* Sn4SO7 (space group R3): MACE-MPA-0 (machine-learned potential) volume 12.5 Å³ per atom
* rhombohedral PtP (space group R3̄m): HSE calculated energy gap 0.00 eV
* orthorhombic CO₂ (carbon dioxide) (space group Pnma): r2SCAN+D3(BJ) lowest q = 0 optical phonon frequency ν_opt (minus sign if imaginary) 46.22 cm^-1
* Sb2SnTeSe4 (space group P1): PET-OMAD-S+D3(BJ) (machine-learned potential) volume 28.4 Å³ per atom
* tetragonal Mo₅Ge₃ (space group I4/mcm): HSEsol calculated energy gap 0.00 eV; vs expt.: band gap = 0 eV (metallic, no gap)
* CsCl-type TiRu, -1% [111] uniaxial strain: TPSS reflectivity at 589 nm 60.67 %, refractive index n (λ = 589 nm) 5.614, extinction coefficient k at 589 nm 3.654, refractive index n (λ = 193 nm) 0.843, extinction coefficient k at 193 nm 2.790
* 2Ha-tantalum diselenide, uniaxial [112̄0] strain of -3%, laterally clamped: r2SCAN+D3(BJ) electronic DOS in a window of about ±0.2 eV centered on the Fermi energy 0.762 states/eV per atom, strain energy per atom 11.05 meV per atom, uniaxial stress (+ tensile, − compressive) -5.546 GPa
* orthorhombic W₃MoO₁₂ (space group Pmm2), under an applied pressure of 4 GPa: HSE06@PBE calculated energy gap 2.01 eV
* rhombohedral LaCu₂Ga (space group R3̄m): PET-OMat-S (machine-learned potential) elastic-constant Debye temperature TD 260.9 K
* monoclinic C₄Se₆ (space group P2₁/c): DFT-LDA directional harmonic mean hole mass ⟨1/mh*⟩⁻¹ 1.199 m₀
* tetragonal Zr₃Fe₂Cu (space group P4/mmm): PBEsol+DMFT largest long-lived d-shell local moment in the paramagnetic state 0.338 Bohr magnetons, largest equal-time local magnetic moment of any d shell 1.718 Bohr magnetons, QP mass enhancement 1.281
* cubic VMnFeGa (space group F4̄3m), uniaxial [111] strain of +3.6%, laterally clamped: r²SCAN (remark: doubtful) uniaxial stress (+ tensile, − compressive) 7.911 GPa
* trigonal SnTaVS₆ (space group P3̄1m): HSE12s (remark: not the ground state) calculated energy gap 0.00 eV
* tetragonal YLi₂Sn₂ (space group P4/nmm): PET-OMat-S (machine-learned potential) (remark: without LO-TO splitting) highest-frequency Γ mode without LO–TO splitting 504 cm^-1
* orthorhombic Ir₂PtNiSi₄ (space group Amm2): DFT-LDA electronic DOS in a window of about ±0.2 eV centered on the Fermi energy 0.294 states/eV per atom
* Cd4SSeTe2 (space group C2/m): vdW-DF2 volume 28.6 Å³ per atom
* Ru2RhNi2Ga5 (space group R-3m), on the lattice of Ru2RhNi2Al5: r²SCAN mean NN distance 2.494 angstrom, avg. 1NN shell distance (Ga site) 2.695 angstrom
* monoclinic Be₂F₃I (space group Cm), +0.5% [010] uniaxial strain: DD-RSH-CAM calculated energy gap 8.49 eV
* tetragonal CHN, under an applied pressure of 1 GPa: r2SCAN+D3(BJ) (remark: doubtful: two programs disagree under rVV10) electron effective mass 1.61 m₀
* orthorhombic Ti₅Cu₆Al (space group Immm), (010) in-plane biaxial strain of -0.8%: HSE magnetization M 0.43 μ_B/atom
* monoclinic MgBeHg₄S₆ (space group Cm): HSE calculated lowest direct band-gap energy E_dir 1.692 eV, directional harmonic mean hole mass ⟨1/mh*⟩⁻¹ 0.444 m₀
* monoclinic Mg₃Nb₂O₈ (space group C2/m): SevenNet-l3i5 (machine-learned potential) enthalpy of formation -2.65 eV per atom
* orthorhombic Co₅Pt₆ (space group Immm): DFT-LDA electronic DOS in a window of about ±0.4 eV centered on the Fermi energy 1.377 states/eV per atom, spin polarisation in the vicinity of the Fermi level -40.05 %, maximum atom-resolved spin moment 1.825 Bohr magnetons
* tetragonal Co₇Ni (space group I4/mmm): GGA-PBEsol (remark: doubtful: it relaxed to a cell whose proportions differ from the given one's by over 8%) electronic DOS in a window of about ±0.2 eV centered on the Fermi energy 1.350 states/eV per atom, spin polarisation in the vicinity of the Fermi level -77.99 %, maximum atom-resolved spin moment 1.733 Bohr magnetons
* monoclinic CaO₄ (space group P2/m): DFT-LDA (remark: doubtful: it includes the strain energy of another functional's geometry) enthalpy of formation -1.32 eV per atom
* trigonal Hf₂WSe₃Te₃ (space group P3m1): vdW-DF3-opt1 calculated energy gap 0.00 eV
* orthorhombic Ga₄NAs₃ (space group Pmm2): r²SCAN (remark: doubtful: the result may have an error that comes from the set-up or the analysis) avg. 1NN shell distance (Ga site) 2.236 angstrom
* orthorhombic Zr₂MoGe₆ (space group C222): GGA-PBEsol enthalpy of formation -0.49 eV per atom
* orthorhombic Sb₅GaP₅As (space group Pmm2): r²SCAN electronic DOS in a window of about ±0.4 eV centered on the Fermi energy 0.341 states/eV per atom
* orthorhombic Ru₅Co (space group Pmmm): SevenNet-0 (machine-learned potential) volume 13.6 Å³ per atom
* tetragonal Sr₃ZnS₄ (space group P4/mmm): PET-OMat-S+D3(BJ) (machine-learned potential) K0 54 GPa
* rhombohedral CaAu₄In₂Sn (space group R3̄m): r²SCAN (remark: doubtful: it includes the strain energy of another functional's geometry) enthalpy of formation -0.33 eV per atom